DFT results

formula	method	remark	migration energy of the substitutional nickel–aluminum vacancy complex along [001] [eV]	migration energy of the substitutional nickel–aluminum vacancy complex along [1-20] [eV]	Ni interstitial(cy) migration barrier along [001] [eV]	Ni interstitial(cy) migration barrier along [1-20] [eV]
Ni diffusion along the Σ5 (210)[001] symmetric tilt grain boundary in fcc Al	r²SCAN	this method missed its lab check	0.92	1.05	1.21	1.32